compound	case	method	remark	result
β-Ga2O3(010) slab with a fluorinated surface holding 11.6 F per nm²	ligand transfer F* + SiF3Cl → Cl* + SiF4, which hands Cl to a top Ga atom (originally bonded to 3 F and 2 O), 1.37 nm^2 surface supercell	r2SCAN+rVV10	not checked against measurements; the surface is metastable, as it has a lower form	energy of the most stable bound state found, relative to the separated reactants -1.69 eV
α-AlF3(01-12), six-coordinated site	ligand transfer F* + NbCl5 → Cl* + NbFCl4, which hands Cl to a top Al atom (originally bonded to 6 F), 1.92 nm^2 surface supercell	rev-vdW-DF2//r2SCAN+rVV10	not checked against measurements	energy of the most stable bound state found, relative to the separated reactants -1.66 eV; ΔEr from the lowest-energy bound state found to the separated products 1.79 eV
InF3 (01-12) surface	ligand transfer F* + SiHCl(CH3)2 → Cl* + SiHF(CH3)2, which hands Cl to a top In atom (originally bonded to 6 F), 1.17 nm^2 surface supercell	r2SCAN+rVV10	not checked against measurements	energy of the most stable bound state found, relative to the separated reactants -1.31 eV; ΔEr from the lowest-energy bound state found to the separated products 0.61 eV